DFT results

r2SCAN+rVV10 (on a learned potential's structures, which DFT didn't relax again where its forces were small, with any size correction from that potential's own relaxations) run on cubic Ag2ZnBr4 (Fd-3m, #227), ion: Ag, by: vacancy, directions: 3 finished: migration barrier for Ag by vacancies in all three directions = 0.15 eV
PBEsol against the same mixture run on orthorhombic V3AsN (Cmcm, #63), compare: mixture finished: energy in PBEsol above the mixture of its competing phases = 18 meV per atom
r²SCAN run on rhombohedral Mg2ScSbO6 (R3, #146) finished: volume = 11.0 Å³/atom
r2SCAN+rVV10 run on orthorhombic IrPTe (001) surface (Pbca, #61) finished: semilocal ionisation energy = 5.14 eV, semilocal electron affinity = 3.93 eV
r²SCAN run on tetragonal ZrGeSb (P4/nmm, #129) finished: energy of formation = -0.65 eV/atom
PBEsol Born-Oppenheimer dynamics with relativistic knock-on kinematics run on Tl knocked out of GaAs at −1.72% strain finished: least electron energy that displaces = 528 keV
VASP (PBEsol with hybrid band edges) run on WSe2 with Nb impurities at 10^20.4 cm⁻³, grown at 1000 °C under conditions corresponding to 0.85 on a scale from anion-poor (0) to anion-rich (1) finished: log10 of the holes per cm³ = 20.40, log10 of the solubility per cm³ = 20.62, supersaturation = -0.126 eV
r2SCAN+rVV10 run on cubic Tl3InCl4 (Im-3m, #229) finished: energy of formation = -1.15 eV/atom